Computed values

Formula	Case	Functional	Remark	Result
the reaction CH3CHCH2* → CH3CHCH* + H* on Mo(111)	-	RPBE//rev-vdW-DF2	not checked against measurements	reaction energy for separately adsorbed reactants and products -0.13 eV
the reaction Ru(C2H5)* → Ru(CH3CH)* + H* on Ru(0001)	-	RPBE//rev-vdW-DF2	this method puts whole depositions too far uphill	reaction energy for separately adsorbed reactants and products 0.15 eV
hydroxylated α-cristobalite SiO2(101) with 4.9 single silanols per nm²	reaction O-Hf(C5H5)(NMe2)2* + H → O-Hf(C5H5)(NMe2)* + HNMe2 (ligand's removal by a hydrogen atom; following O-H* + HfCp(NMe2)3 → O-Hf(C5H5)(NMe2)2* + HNMe2; the grafted Hf is bonded to one O of the surface), 1.63 nm² cell	r2SCAN+rVV10	not checked against measurements	reaction energy at the most stable site found, from separated reactants to separated products -0.23 eV
surface reaction between RhCl(PF3)2* and BH2* giving Rh(PF3)2* and BH2Cl* on rhodium (211)	-	rev-vdW-DF2	this method puts whole depositions too far uphill; a bond is so stretched that an adsorbate may be little more than its pieces	reaction energy for separately adsorbed reactants and products 0.12 eV
the reaction HCO* → CH* + O* on Al-terminated Al3Ti(110)	-	r2SCAN+rVV10//rev-vdW-DF2	not checked against measurements	reaction energy for separately adsorbed reactants and products -2.11 eV
a-HfO2 slab with 6.7 surface OH per nm²	reaction OH* + aniline → NHPh* + H2O, 1.19 nm² cell	optB88-vdW//r2SCAN+rVV10	not checked against measurements; one patch of a glass that a learned potential made	E(adsorbed products) − E(separated reactants) -0.36 eV; energy of the separated products relative to the separated reactants 0.29 eV; byproduct desorption energy, E_des 0.65 eV
Si(100) 2×1 with both atoms of every dimer bearing one H	etch step (*O)(*Si)(*SiH)SiH + H(g) → (*O)(*Si)SiH2 + *SiH• (H• breaking the Si-Si dimer bond; O inserted in one of its back bonds), 1.18 nm² cell	ωB97M-V//r2SCAN+rVV10 with a CCSD(T) cluster correction	not checked against measurements	E(product) − E(separated reactants) -1.37 eV
the reaction Ir(acac)* → Ir(CH3C(O)CC(CH3)O)* + H* on Ir(211)	acac: acetylacetonate	RPBE//rev-vdW-DF2	this method puts whole depositions too far uphill	reaction energy for separately adsorbed reactants and products -0.04 eV